DFT results

When Sc3Rh4As4 in Immm is calculated with r²SCAN, the Re ε$_r$ at 633 nm wavelength is 8.1 and the ε$_2$ at 633 nm is 22. When CaAg$_4$Zn$_2$ in I4/mmm, No. 139 is calculated with r²SCAN, the imaginary part of the interband dielectric function at 0.5 eV is 69, the imaginary part of the interband dielectric function at 0.75 eV is 46, the imaginary part of the interband dielectric function at 1 eV is 41, the imaginary part of the interband dielectric function at 1.25 eV is 37, the imaginary part of the interband dielectric function at 1.5 eV is 23 and the imaginary part of the interband dielectric function at 2 eV is 10. We ran r²SCAN on NdNpO4 in R-3m and found that its effective density of states in the valence band at room temperature is 3.8e+19 per cm³, its splitting between the top valence band and the next same-spin band is 0.52 eV and its splitting between the highest spin-up and highest spin-down valence states is 1.73 eV. When Sc5Bi in Cmmm is calculated with r²SCAN, the electric field gradient V$_{zz}$ at Bi is 12.6 ×10²¹ V/m², the asymmetry parameter η of the Bi EFG tensor is 0.13, the absolute value of eQV_zz/h at the bismuth nucleus is 129 MHz and the maximum bismuth nuclear quadrupole resonance (NQR) frequency is 21.5 MHz. We ran r²SCAN+rVV10 shifted to the HSE06 gap on Na$_2$HgAuBr$_6$ in P1, No. 1 and found that its refractive index for 589 nm light polarised at an angle of 57° to the b-axis is 2.07, its refractive index at 589 nm for light polarized at 37° to a is 2.28 and its n at 589 nm along the indicatrix axis 25° from the crystallographic c axis is 2.35. We ran HSE on In$_7$RhGeO$_8$ in F-43m, No. 216 and found that its computed minimum direct band gap is 1.74 eV and its computed band gap including spin-orbit coupling is 1.66 eV. When C$_2$H$_{12}$Cl$_4$N$_6$Zn in P-1, No. 2 is calculated with HSE, the computed minimum direct band gap is 6.34 eV and the computed band gap including spin-orbit coupling is 6.34 eV. When YPd$_2$In$_3$ in Immm, No. 71 is calculated with r²SCAN, the hyperbolic bandwidth is 0.00 eV and the ⟨ε$_2$^inter⟩ (800–2500 nm) is 34. We ran r²SCAN on RbCd(NO$_2$)$_3$ in R3, No. 146 and found that its CBM effective mass is 23.00 m₀. When TlPb$_2$CeBr$_8$ in P2/m, No. 10 is calculated with HSE, the magnitude of the largest Ce magnetic moment within atomic spheres is 0.99 Bohr magnetons. We ran r²SCAN on CuSnF$_6$ in P-1, No. 2 and found that its electron effective mass m$_n$* (density of states) is 40 m₀, its effective DOS N$_c$ (T = 300 K) is 6.4e+21 per cm³, its energy difference from the first conduction band to the next with the same spin is 1.74 eV, its effective mass of holes is 14 m₀, its m$_{dh}$* is 9.7 m₀ and its effective density of states in the valence band at room temperature is 7.6e+20 per cm³. We ran r²SCAN on Ti$_8$WSb$_2$ in Immm, No. 71 and found that its net spin moment is 0.00 μ_B/atom. When BaLaIrO6 in P312 is calculated with r²SCAN, the Ir-site μ$_{spin}$ magnitude (incl. SOC) is 0.70 Bohr magnetons and the net spin magnetic moment including spin–orbit interaction is 1.87 μB per formula unit. We ran r²SCAN on Sc$_7$Zr in Pmm2, No. 25 and found that its mean Sc Bader volume is 20.9 Å3 and its mean Zr Bader volume is 44.9 Å3. When Sr2GaTiS5 in Cmc21 is calculated with r²SCAN, the elastic modulus c$_{11}$ is 122 GPa, the elastic modulus c$_{12}$ is 29.2 GPa, the elastic modulus c$_{13}$ is 33.3 GPa, the elastic modulus c$_{22}$ is 76.5 GPa, the elastic modulus c$_{23}$ is 39.5 GPa and the elastic modulus c$_{33}$ is 77.4 GPa. When Zr$_3$Pt$_5$ in P4/mmm, No. 123 is calculated with r²SCAN, the reflectance (λ = 450 nm) is 44 %, the reflectance (λ = 550 nm) is 41 %, the reflectance (λ = 633 nm) is 39 % and the reflectance (λ = 650 nm) is 39 %. We ran r²SCAN on V4MoRu in P4/mmm and found that its nearest-neighbour V–V distance is 2.59 Å, its V–Ru nearest-neighbor distance is 2.60 Å and its V–Mo nearest-neighbor distance is 2.62 Å. When CsIrWO6 in Imma is calculated with r²SCAN, the orbital-resolved DOS at E$_F$ for Ir 5d (eV⁻¹ per Ir atom) is 1.46, the orbital-resolved DOS at E$_F$ for W 5d (eV⁻¹ per W atom) is 0.15 and the orbital-resolved DOS at E$_F$ for O 2p (eV⁻¹ per O atom) is 0.22. When ZrSe in P6$_3$/mmc, No. 194 is calculated with r²SCAN, the density of electronic states at ε$_F$ is 0.36 per eV per atom. When NaBa2PuO6 in Fm-3m is calculated with HSE, the computed electronic band gap is 3.48 eV. We ran r²SCAN on LaMgAg$_2$Al in I-4m2, No. 119 and found that its density of electronic states at ε$_F$ is 0.83 per eV per atom. We ran r²SCAN on Co$_5$Al$_3$ in Cmmm, No. 65 and found that its elastic modulus c$_{44}$ is 71.8 GPa, its elastic modulus c$_{55}$ is 154 GPa and its elastic modulus c$_{66}$ is 155 GPa. When Ba$_2$TaO$_3$N in Immm, No. 71 is calculated with r²SCAN, the B$_0$ is 123 GPa. We ran r²SCAN on Mn$_2$GaSe$_4$ in Fd-3m, No. 227 and found that its Re ε$_r$ at 633 nm wavelength is 5.2 and its ε$_2$ at 633 nm is 2.6. When Zn$_4$O(PO$_4$)$_2$ in P2$_1$, No. 4 is calculated with r²SCAN, the V/N is 11.1 Å^3/atom. When BiSc$_2$MoO$_8$ in Cmmm, No. 65 is calculated with r²SCAN, the electric field gradient V$_{zz}$ at Bi is -36.7 ×10²¹ V/m², the asymmetry parameter η of the Bi EFG tensor is 0.52, the absolute value of eQV_zz/h at the bismuth nucleus is 374 MHz, the maximum bismuth nuclear quadrupole resonance (NQR) frequency is 61.0 MHz, the electric field gradient V$_{zz}$ at Sc is -2.89 ×10²¹ V/m² and the asymmetry parameter η of the Sc EFG tensor is 0.16. When Hf3TaRh2 in P4/mmm is calculated with r²SCAN, the ρλ along the worst axis is 42.6 ×10⁻¹⁶ Ω m². When Ru$_4$Zn$_3$ in I4/mmm, No. 139 is calculated with r²SCAN, the Re ε$_r$ at 633 nm wavelength is 12 and the ε$_2$ at 633 nm is 41. When Ta3Mn in P4/mmm is calculated with r²SCAN, the electronic density of states N(E$_F$) with SO coupling is 0.62 per eV per atom and the E$_{coh}$ (SOC) is 6.47 eV atom⁻¹. When Zr$_8$Co$_3$Zn in C222, No. 21 is calculated with r²SCAN, the Zn magnetic moment is -0.03 Bohr magnetons. When Rb$_2$KAgF$_5$ in C2/m, No. 12 is calculated with HSE, the magnitude of the largest Ag magnetic moment within atomic spheres is 0.57 Bohr magnetons. We ran r²SCAN+rVV10 on Ag3NbCl8 in C222 and found that its Nb–Cl nearest-neighbor distance is 2.33 Å and its Ag–Cl nearest-neighbor distance is 2.44 Å.